rev-vdW-DF2 gives the band of the O-H stretch of hydrogen-bonded OH bonded to Si (one mode per cell) at the reacting site before the step O-Ru(C5H5)* + H2O → O-Ru(OH)* + CpH (earlier: RuCp2 binds at O-H and loses Cp as CpH) on SiO2(101) (α-cristobalite, 4.9 single silanols/nm²) (supercell cross-section 1.6 nm²) (remark: not checked against measurements) an infrared intensity (per cell, field normal to the surface) of 20 km/mol.